ThI3Cl [C2/m]; DFT-HSE06; calculated monolayer band gap 3.59 eV
TiSnO3 [R-3]; DFT-HSE06; calculated monolayer band gap 3.34 eV
PdPt3S8 [R-3m]; DFT-HSE06; calculated monolayer band gap 1.99 eV
HfSnTe4 [Cmc21]; DFT-HSE06; calculated monolayer band gap 1.21 eV
Pd2TeSe6 [P-31m]; DFT-HSE06; calculated monolayer band gap 0.69 eV
AgAuBr2Cl2 [C2/c]; DFT-HSE06; calculated monolayer band gap 1.89 eV
CaCo2Cl6 [C2/m]; DFT-HSE06; calculated monolayer band gap 4.55 eV
PtSnO4 [C2/m]; DFT-HSE06; calculated monolayer band gap 3.79 eV
NiGeS3 [Amm2]; DFT-HSE06; calculated monolayer band gap 2.10 eV
Sb2Se2S [R-3m]; DFT-HSE06; calculated monolayer band gap 1.03 eV
SnS (tin monosulfide) [P4/nmm]; DFT-HSE06; calculated monolayer band gap 2.08 eV
AlPoBr [P21/c]; DFT-HSE06; calculated monolayer band gap 3.37 eV